{"compound": "K3Pm3NpS8", "space_group": "R-3m", "method": "HSE", "remark": "4f levels left out", "calculated least direct gap [eV]": 3.05}